C$_{16}$H$_{13}$NO$_5$S$_2$Se (P2$_1$, #4)
functional: r2SCAN+rVV10
2p-projected electron count per C site in the occupied bands: 2.8
centre of gravity of the occupied C 2p states with respect to the top of the valence band: -4.87 eV
1s-projected electron count per H site in the occupied bands: 0.7
centre of gravity of the occupied H 1s states with respect to the top of the valence band: -5.84 eV
2p-projected electron count per O site in the occupied bands: 4.7
centre of gravity of the occupied O 2p states with respect to the top of the valence band: -3.49 eV